Simulation summary

formula  system  theory  remark  core-level Hf 4f7/2 binding-energy shift (relative to the substrate's own line) [eV]
clean m-HfO2(001)  surface Hf atom (bonded to 5 O, and to 2 F of the adsorbate; 1.2 Å below the adsorbate-free surface's top heavy atom) beside reacted WF6 (split into F5OW (with O from the slab, on Hf) and F (on Hf)), surface concentration Γ = 0.95 nm⁻²  HSE06 ΔSCF on r²SCAN+rVV10 geometries  its lab check passed, but had no case like this; the surface is metastable, as it has a lower form; other products may be lower; less sure for a transition metal in a compound  0.51